Computed values

PBEsol run on VCu2, (101) film, about 10 Å thick ({331} on the underlying cubic axes), with Au for the outermost Cu finished: total magnetic moment per atom = 0.10 μB/atom